Simulation summary

Task: estimate the MACE-MPA-0 (machine-learned potential) result for MoRu [P-6m2] (under uniaxial strain of -1% in the [11-20] direction).
Answer: E_strain 1.125 meV atom⁻¹ and longitudinal stress in uniaxial tension (+) or compression (−) -2.444 GPa

Task: estimate the PBEsol result for Ba2SrTi3O9 [Cmmm] (+2% equibiaxial strain in (001), other strain components zero).
Answer: E_strain 11.83 meV atom⁻¹ and ⟨σ_∥⟩ (tension positive) 7.706 GPa